First-principles data

* Au₂AgMg₃Sc₂ [P-4m2, no. 115]: r2SCAN electrons per atom (filled shells, Sc 3d) 2.2, band centre from the Fermi level (filled shells, Sc 3d) -1.77 eV, electrons per atom (filled shells, Ag 4d) 9.8, band centre from the Fermi level (filled shells, Ag 4d) -5.38 eV, electrons per atom (filled shells, Au 5d) 9.7, band centre from the Fermi level (filled shells, Au 5d) -5.01 eV
* C₂₀H₈CoN₆S₈ [P-1, no. 2]: r2SCAN+rVV10 electrons per atom (filled shells, Co 3d) 7.7, band centre from the valence band top (filled shells, Co 3d) -1.74 eV, electrons per atom (filled shells, C 2p) 2.6, band centre from the valence band top (filled shells, C 2p) -5.66 eV, electrons per atom (filled shells, N 2p) 3.5, band centre from the valence band top (filled shells, N 2p) -4.34 eV
* Cu₂AgPS₄ [I-42m, no. 121]: r2SCAN electrons per atom (filled shells, Ag 4d) 9.8, band centre from the valence band top (filled shells, Ag 4d) -3.63 eV, electrons per atom (filled shells, Cu 3d) 9.8, band centre from the valence band top (filled shells, Cu 3d) -1.82 eV, electrons per atom (filled shells, P 3p) 2.8, electrons per atom (filled shells, S 3p) 4.7
* BiAu₂Sb [R-3m, no. 166]: r2SCAN+rVV10 electrons per atom (filled shells, Au 5d) 9.6, band centre from the Fermi level (filled shells, Au 5d) -4.85 eV, electrons per atom (filled shells, Bi 6s) 1.9, band centre from the Fermi level (filled shells, Bi 6s) -11.08 eV, electrons per atom (filled shells, Bi 6p) 3.2, band centre from the Fermi level (filled shells, Bi 6p) -3.34 eV
* MnY₃K₄Te₈ [R-3m, no. 166]: r2SCAN+rVV10 electrons per atom (filled shells, K 3p) 6.0, band centre from the Fermi level (filled shells, K 3p) -13.90 eV, electrons per atom (filled shells, Y 4d) 1.8, electrons per atom (filled shells, Mn 3d) 5.3, band centre from the Fermi level (filled shells, Mn 3d) -3.36 eV, electrons per atom (filled shells, Te 5s) 1.8
* Pt6AgZn10 [P-31m]: r2SCAN electrons per atom (filled shells, Pt 5d) 9.4, band centre from the Fermi level (filled shells, Pt 5d) -3.34 eV, electrons per atom (filled shells, Ag 4d) 9.9, band centre from the Fermi level (filled shells, Ag 4d) -4.87 eV, electrons per atom (filled shells, Zn 3d) 10, band centre from the Fermi level (filled shells, Zn 3d) -7.45 eV
* Zn₂CdRb₂O₄ [C2/m, no. 12]: r2SCAN electrons per atom (filled shells, Rb 4p) 6.0, band centre from the valence band top (filled shells, Rb 4p) -10.60 eV, electrons per atom (filled shells, Cd 4d) 9.9, band centre from the valence band top (filled shells, Cd 4d) -7.26 eV, electrons per atom (filled shells, Zn 3d) 9.9, band centre from the valence band top (filled shells, Zn 3d) -5.22 eV
* Ga₆IrY [P4/mmm, no. 123]: r2SCAN electrons per atom (filled shells, Y 4d) 2.0, band centre from the Fermi level (filled shells, Y 4d) -2.70 eV, electrons per atom (filled shells, Ir 5d) 8.2, band centre from the Fermi level (filled shells, Ir 5d) -3.04 eV, electrons per atom (filled shells, Ga 4s) 1.0, band centre from the Fermi level (filled shells, Ga 4s) -7.09 eV